Computed values

With PBEsol ΔSCF on r2SCAN+rVV10 geometries, we obtain for a surface Ti atom (bonded to 4 O, and to 2 O of the adsorbate; 1.4 Å below the adsorbate-free surface's top heavy atom) beside the adsorbed product of the step OH* + H2O2 → OOH* + H2O on hydroxylated anatase TiO2(001), with 4.7 terminal OH per nm² (coverage 0.78 per nm²) (remark: the real surface's full reconstruction is left out; the product may have lower forms; less sure for a transition metal in a compound) a core-level Ti 2p3/2 binding-energy shift (relative to the substrate's own line) of -0.30 eV. Calculations on a surface Ti atom (bonded to 7 Si, and to O of the adsorbate; 0.1 Å below the adsorbate-free surface's top heavy atom) beside reacted W(CO)6 (split into C6O5W (on Si and Ti) and O (on Si and Ti)) on clean C54 TiSi<sub>2</sub>(001) surface (adsorption density 0.64 nm⁻²) with RPBE ΔSCF on r2SCAN+rVV10 geometries (remark: its lab check passed, but had no case like this; the thin slab distorts; the surface is metastable, as it has a lower form; other products may be lower) yield a core-level Ti 2p3/2 binding-energy shift (relative to the substrate's own line) of 0.45 eV. Calculations on a surface Ti atom (bonded to 5 N, and to C of the adsorbate; 0.1 Å below the adsorbate-free surface's top heavy atom) beside the adsorbed product of the step CCTBA → CO* + C11H10Co2O5* (CCTBA dissociates at its Co-C bond) on clean (100) surface of TiN (adsorption density 0.86 nm⁻²) with RPBE ΔSCF on r2SCAN+rVV10 geometries (remark: its lab check passed, but had no case like this; the product may have lower forms) yield a core-level Ti 2p3/2 binding-energy shift (relative to the substrate's own line) of -0.10 eV.